formula  case  functional  remark  result
amorphous InGaZnO4 (cooled at 3 K/ps)  O atom (bonded to 1 In, 1 Ga and 2 Zn; 3.60 Å from the defect) at an O vacancy (charge +2; the missing O was bonded to 1 In and 2 Ga; nearest metals Ga at 2.2 Å, In at 2.5 Å, Ga at 2.7 Å, Ga at 3.2 Å and In at 3.7 Å)  r2SCAN  such values missed their lab check; a learned potential made the glass; includes a lasting rearrangement of the glass  NQCC C_Q for ¹⁷O -3.04 MHz; electric field gradient asymmetry parameter 0.52
amorphous In-Ga-Zn oxide (In:Ga:Zn = 5:1:3)  O atom (bonded to 2 In and 2 Zn; 3.45 Å from the defect) at an O vacancy holding one H (charge -1; as H on metal; the missing O was bonded to 1 Ga and 2 Zn; nearest metals In at 1.6 Å, In at 1.8 Å, Zn at 1.9 Å, Zn at 3.5 Å and In at 3.6 Å)  LAK on r2SCAN geometries  such values missed their lab check; a learned potential made the glass; it may ionize in a larger cell; metals trap two of the electrons, and in HSE06 such forms are almost never as stable as charge +1  NQCC C_Q for ¹⁷O -2.42 MHz